First-principles data

compound & space group & case & method & result \\
\hline
Cd1 Mg1 Se2 & R$\bar{3}$m & on the lattice of MgZnSe2 & DFT (PBEsol) & elastic constant C$_{33}$ 153.8 GPa; elastic constant C$_{44}$ 58.11 GPa \\
Zr$_2$CSn MAX phase & - & - & DFT (r2SCAN) & elastic constant C$_{33}$ 254.8 GPa; elastic constant C$_{44}$ 96.10 GPa; Poisson's ratio ν$_H$ in the Hill approximation 0.233; longitudinal sound speed in the polycrystalline material 5.970 km s⁻¹; transverse wave speed c$_T$ in a polycrystalline solid 3.523 km s⁻¹; elastic Debye temperature θ$_D$ 442.8 K \\